Computed values

## Mo in Im-3m, randomly placed interstitial O atoms, 12.0 per 100 lattice sites
PBEsol results
density: 10.0 g/cm³
volume change from the perfect crystal with as many sites (uncertain by 0.5 points or more): 6.4 %

## gas-phase dissociative electron attachment e⁻ + ZnMe(OH) → Zn(OH) + CH3⁻
CCSD(T)//ωB97X-D3(BJ) results
remark: not checked against measurements
thermochemical threshold energy at 0 K: 3.28 eV

## clean Si(111)-2×2 with adatoms, reaction SnH4(g) → SnH3* + H* (dissociative adsorption; SnH3 goes to the Si adatom and H to the Si rest atom) at an adatom and the nearest rest atom (bare Si and bare Si), 1.54 nm² cell
r²SCAN+rVV10 results
remark: this method missed its lab check on barriers; a barrierless path may exist; a lower path may exist; other bonds change too; the product isn't quite the equation's
reverse barrier: 1.05 eV

## one W atom on a free-standing octahedral (1T) PtS₂ monolayer missing one S atom from the upper face and a nearest S atom from the lower face, initial adsorption site, periodic layer of 46 atoms per supercell
r²SCAN+rVV10 results
highest filled level relative to the vacuum (on the atom's side): -5.89 eV
lowest empty level relative to the vacuum (on the atom's side): -5.64 eV